DFT results

InSbF4 (P2_1/c, no. 14)
functional: DFT (r2SCAN)
r²SCAN bandgap excluding SOC: 3.31 eV

Cs2Hg2I4Br2·H2O (Pc, no. 7)
functional: r2SCAN+rVV10 shifted to the HSE06 gap
refractive index (589 nm, 33° from c): 1.96
n (E ∥ b, λ = 589 nm): 2.06
589 nm refractive index along an indicatrix axis inclined at 30° to a: 2.30

lanthanum sulfofluoride (Pnma, no. 62)
functional: DFT (r2SCAN)
main component V_zz of the EFG tensor at La: -3.44 ×10²¹ V/m²
η of the EFG at La: 0.24
magnitude of C_Q(La): 17.1 MHz
highest-frequency La NQR line: 3.65 MHz
main component V_zz of the EFG tensor at S: -1.02 ×10²¹ V/m²
η of the EFG at S: 0.92

Y5Sc (Cmmm)
functional: DFT (r2SCAN)
first-neighbor distance r(Y–Sc): 3.52 angstrom
shortest Y–Y distance: 3.52 angstrom